Y5IrIn2 (#62) / r²SCAN / average Bader volume per Y atom 18.9 Å3 / average Bader volume per Ir atom 40.1 Å3 / average Bader volume per In atom 41.9 Å3
ordered LaIn0.8Ga0.2 (#123) / r²SCAN / average Bader volume per La atom 26.1 Å3 / average Bader volume per In atom 35.2 Å3 / average Bader volume per Ga atom 30.2 Å3
K3NaPu2O9 (#164) / r²SCAN+U / average Bader volume per K atom 18.6 Å3 / average Bader volume per Na atom 8.0 Å3 / average Bader volume per Pu atom 13.1 Å3 / average Bader volume per O atom 15.4 Å3
PtSnSe4 (#10) / r²SCAN+rVV10 / average Bader volume per Pt atom 17.8 Å3 / average Bader volume per Sn atom 16.8 Å3 / average Bader volume per Se atom 27.0 Å3
CeHfF7 (#4) / r²SCAN+U / average Bader volume per Ce atom 17.2 Å3 / average Bader volume per Hf atom 9.8 Å3 / average Bader volume per F atom 16.4 Å3
CeYCu2Si2 (#164) / r²SCAN / average Bader volume per Ce atom 21.1 Å3 / average Bader volume per Y atom 15.3 Å3 / average Bader volume per Cu atom 17.2 Å3 / average Bader volume per Si atom 23.1 Å3
B2 TiRe / r²SCAN / average Bader volume per Ti atom 9.0 Å3 / average Bader volume per Re atom 20.9 Å3
K3LaAc2Te6 (#12) / r²SCAN+rVV10 / average Bader volume per K atom 22.8 Å3 / average Bader volume per La atom 24.2 Å3 / average Bader volume per Ac atom 27.6 Å3 / average Bader volume per Te atom 55.3 Å3
CaRhGe3 (#107) / r²SCAN / average Bader volume per Ca atom 14.1 Å3 / average Bader volume per Rh atom 21.8 Å3 / average Bader volume per Ge atom 20.2 Å3
C12H10O2 (#2) / r²SCAN+rVV10 / average Bader volume per C atom 9.2 Å3 / average Bader volume per H atom 6.2 Å3 / average Bader volume per O atom 16.3 Å3
Co2Ni2Pt5 (#12) / r²SCAN / average Bader volume per Co atom 9.9 Å3 / average Bader volume per Ni atom 10.3 Å3 / average Bader volume per Pt atom 16.3 Å3
Ca3Ni2Si2 (Pbcm) / r²SCAN / average Bader volume per Ca atom 14.4 Å3 / average Bader volume per Ni atom 19.6 Å3 / average Bader volume per Si atom 28.1 Å3